{"formula": "parallel bilayer of BN midway between Ab Bc and Ab Ca stacking", "case": "anion positions in capital letters, lowest atomic plane first", "xc": "r2SCAN+rVV10", "remark": "not checked against measurements", "energy relative to Ab Bc stacking [meV per unit cell]": 4.52, "distance from the top atomic plane of the lower layer to the bottom atomic plane of the upper layer [angstrom]": 3.331}